DFT results

NbTaSc2Se6 in No. 146; DFT (r2SCAN); N(E) within ~0.2 eV of EF 0.481 states/eV per atom
LaB6 in No. 221, external pressure of 2 GPa; WC; N(E) within ~0.2 eV of EF 0.128 states/eV per atom
C54 TiGe2 in Fddd; DFT (PBEsol); N(E) within ~0.2 eV of EF 0.360 states/eV per atom
MoTaC2 in No. 164; DFT (PBE); N(E) within ~0.2 eV of EF 0.576 states/eV per atom; mean Fermi speed 3.851 10⁵ m/s; Voigt–Reuss–Hill shear modulus 190.8 GPa; modulus of elasticity (Hill average) 477.6 GPa; c11 515.0 GPa; c12 141.2 GPa
CeB6 in No. 221, -0.5% uniaxial deformation along [111]; DFT (PBE) (remark: doubtful); N(E) within ~0.2 eV of EF 0.750 states/eV per atom; spin polarization near EF 68.24 %
K2Cu2Cl3Br3 in Cm; DFT (PBE); N(E) within ~0.2 eV of EF 0.583 states/eV per atom
Co3NiGe4 in R3, +0.8% biaxial strain in the (0001) plane; DFT (r2SCAN) (remark: doubtful: the k-mesh, or the interpolation on it, may be too coarse); N(E) within ~0.2 eV of EF 0.417 states/eV per atom
Al3Mo2 in No. 139; DFT (LDA); N(E) within ~0.2 eV of EF 0.525 states/eV per atom
Pd3Fe2Mn in No. 123; SCAN; N(E) within ~0.2 eV of EF 0.612 states/eV per atom; spin polarization near EF -59.48 %; highest spin moment of any atom 4.051 μ_B
Si5Ge2Sn3 in No. 160, external pressure of 6 GPa; DFT (r2SCAN); N(E) within ~0.2 eV of EF 0.125 states/eV per atom
rock-salt HfN; RPBE; N(E) within ~0.2 eV of EF 0.312 states/eV per atom; mean Fermi speed 10.73 10⁵ m/s; Voigt–Reuss–Hill shear modulus 149.7 GPa; modulus of elasticity (Hill average) 377.1 GPa; c11 551.3 GPa; c12 116.7 GPa; vs measured: shear modulus = 202 GPa (cubic), Young's modulus = 498 GPa (rock salt, orientation average from single-crystal elastic constants), C11 = 679 GPa (rock salt), C12 = 119 GPa (rock salt)
Pt2Ni2GeSi3 in Pm, +1.5% uniaxial strain along [010], other dimensions held; DFT (PBE); N(E) within ~0.2 eV of EF 0.246 states/eV per atom
TiPbLiH6 in No. 216, under biaxial strain of +1% in the (001) plane; DFT (PBE); N(E) within ~0.2 eV of EF 0.420 states/eV per atom; highest spin moment of any atom 0.241 μ_B; strain-induced change in total energy 0.521 meV atom⁻¹; average of the two in-plane principal stresses (tension taken as positive) 0.680 GPa
Ta3ZrSi4 in No. 6; revTPSS; N(E) within ~0.2 eV of EF 0.524 states/eV per atom
zinc-blende BiIn, under biaxial strain of -2.4% in the (110) plane; optB88-vdW (remark: doubtful); N(E) within ~0.2 eV of EF 0.119 states/eV per atom
Sn2CuAg5 in No. 6, +0.5% uniaxial deformation along [100]; DFT (r2SCAN); N(E) within ~0.2 eV of EF 0.251 states/eV per atom
Ta3Nb3Sn2 in Pmm2; PW91; N(E) within ~0.2 eV of EF 1.171 states/eV per atom
RuCo2Si6 in P-3m1; DFT (PBEsol); N(E) within ~0.2 eV of EF 0.335 states/eV per atom
RuNi in R-3m; RPBE; N(E) within ~0.2 eV of EF 1.391 states/eV per atom; mean Fermi speed 3.545 10⁵ m/s
ReTiSe4 in No. 187; DFT (PBE); N(E) within ~0.2 eV of EF 0.703 states/eV per atom; spin polarization near EF 11.76 %; highest spin moment of any atom 0.178 μ_B
SnPb2SiGe4 in Amm2; LAK (remark: doubtful: the average over energy may be far from the value at the Fermi level itself, and can even change the other way); N(E) within ~0.2 eV of EF 0.053 states/eV per atom
Mo4WAs4P in No. 8, under biaxial strain of +0.8% in the (001) plane; DFT (LDA); N(E) within ~0.2 eV of EF 0.456 states/eV per atom; strain-induced change in total energy 2.767 meV atom⁻¹; average of the two in-plane principal stresses (tension taken as positive) 3.436 GPa
AuPt in No. 221; optB88-vdW; N(E) within ~0.2 eV of EF 0.753 states/eV per atom; mean Fermi speed 4.614 10⁵ m/s; total energy with respect to the CuPt structure type 84.89 meV atom⁻¹
MoWO6 in No. 123, external pressure of 6 GPa; DFT (PBE); N(E) within ~0.2 eV of EF 0.099 states/eV per atom
SbGaSe2Te in No. 6, +4.5% uniaxial deformation along [100]; DFT (LDA); N(E) within ~0.2 eV of EF 0.291 states/eV per atom
Mn2AgLiO4 in No. 10, in the unit cell of LiAgNi2O4; DFT (PBE); N(E) within ~0.2 eV of EF 0.503 states/eV per atom; spin polarization near EF 17.96 %; highest spin moment of any atom 3.977 μ_B
FeCo3 in No. 12; DFT (LDA); N(E) within ~0.2 eV of EF 1.038 states/eV per atom; mean Fermi speed 2.811 10⁵ m/s; spin polarization near EF -56.01 %; highest spin moment of any atom 2.545 μ_B
WN in No. 186; DFT (PBEsol); N(E) within ~0.2 eV of EF 0.669 states/eV per atom; mean Fermi speed 4.051 10⁵ m/s
Pd6FeMn in No. 225, under biaxial strain of +3% in the (001) plane, other dimensions fixed; DFT (r2SCAN); N(E) within ~0.2 eV of EF 0.656 states/eV per atom; highest spin moment of any atom 4.162 μ_B
NbVO4 in No. 65, -4.5% uniaxial deformation along [100]; DFT (PBEsol); N(E) within ~0.2 eV of EF 0.666 states/eV per atom; spin polarization near EF 86.01 %; highest spin moment of any atom 1.588 μ_B; strain-induced change in total energy 28.97 meV atom⁻¹; longitudinal stress in uniaxial tension (+) or compression (−) -17.53 GPa
WAs in No. 109, in the unit cell of TaAs; DFT (LDA); N(E) within ~0.2 eV of EF 0.679 states/eV per atom; mean Fermi speed 3.878 10⁵ m/s
Ba6ZrSnO2 in P4/mmm, +1% uniaxial strain along [001]; DFT (LDA); N(E) within ~0.2 eV of EF 1.155 states/eV per atom; strain-induced change in total energy 0.379 meV atom⁻¹; longitudinal stress in uniaxial tension (+) or compression (−) 0.515 GPa